Within MACE-MPA-0 (machine-learned potential), Mn3Fe5 (Cmm2, no. 35) is found to have a volume of 11.2 Å3/atom.
Within PBEsol, La4TiCAs4 (P-6m2, no. 187) (at 2 gigapascals) is found to have a volumetric change of -3.602 %.
RuCoSn2 (P6/mmm, no. 191) was studied in MACE-MPA-0 (machine-learned potential), where its lowest optical-branch frequency at the BZ center (negative for an imaginary mode) equals -72.90 1/cm.
Zn2GaAl3O8 (Cm, no. 8) was studied in HSE06@PBE, where its calculated bandgap equals 4.06 eV.
Within MACE-MPA-0 (machine-learned potential), Fe2MnNiB4 (Pm) is found to have a lowest optical-branch frequency at the BZ center (negative for an imaginary mode) of 143.9 1/cm.
Within LDA, a sheet of ZnO (lattice fixed to that of NiO) is found to have a calculated bandgap of 0.00 eV.
ScCu2InO4 (C2/m, no. 12) (+1% isotropic strain within the (010) plane) was studied in r2SCAN, where its E(ε) − E(0) equals 2.302 meV per atom and its average of the two in-plane principal stresses (tension taken as positive) equals 2.996 GPa.
Within PET-OMat-S (machine-learned potential), SiC (Cm, no. 8) is found to have a formation energy per atom of 0.01 eV atom⁻¹. Experimentally, SiC (cubic, beta, F-43m) has a formation enthalpy of -65.3 kJ/mol (298.15 K).
Mn2GaAl (Pmmm, no. 47) (alternating spin-up and spin-down (001) planes) was studied in LDA (remark: doubtful: it includes the strain energy of another functional's geometry), where its energy relative to the FM-initialized state equals 210.5 meV per Mn atom.
Within PBEsol, AuH (P63mc, no. 186) is found to have a volume of 11.6 Å3/atom.
In3Al2As2Sb3 (Imm2, no. 44) was studied in PBE, where its a equals 4.436 Å, its cell parameter along the b axis equals 4.457 Å, its c lattice constant equals 31.44 Å, its mass density equals 4.881 g/cm³ and its nearest-neighbor distance averaged over all atoms equals 2.685 Å.
Within r2SCAN, Pb2HfTiO6 (I4/m) is found to have a volume of 13.0 Å3/atom.
Ge2SbAlTe5 (P3m1, no. 156) was studied in LDA, where its volume equals 27.1 Å3/atom.
Within PBEsol, KGe2Br5 (I4/mcm) (on the lattice of KSn2Br5) (remark: doubtful) is found to have an effective mass of electrons of 0.35 mₑ.
AgSb2AlTe5 (P3m1, no. 156) was studied in r2SCAN+rVV10, where its volume equals 28.8 Å3/atom.
Within PBE, ZrTi2VO8 (Cmm2, no. 35) is found to have a net magnetization of 0.08 μ_B/atom.